DFT results

orthorhombic Ni₃CrGe₂ (Pnma, orthorhombic)
functional: PBE
maximum local spin moment: 2.770 Bohr magnetons

rhombohedral MnSe (R-3m, rhombohedral)
functional: PBE
maximum local spin moment: 4.164 Bohr magnetons

rhombohedral Fe₃LuB₄O₁₂ (R32, rhombohedral)
functional: r²SCAN
maximum local spin moment: 4.200 Bohr magnetons

orthorhombic CoRb₂Si₂O₆ (C222₁, orthorhombic)
functional: r²SCAN
maximum local spin moment: 2.650 Bohr magnetons

Cs5RbMn2O5 (Cm)
functional: r²SCAN
maximum local spin moment: 4.250 Bohr magnetons

trigonal Ge₂V₂Te₅ (P3m1, trigonal)
functional: HSEsol
maximum local spin moment: 2.682 Bohr magnetons

orthorhombic FeInSr₂O₅ (Ima2, orthorhombic)
functional: r²SCAN
maximum local spin moment: 3.990 Bohr magnetons

triclinic V₅Ca₃Sr₃O₁₅ (P1, triclinic)
functional: r²SCAN
maximum local spin moment: 1.520 Bohr magnetons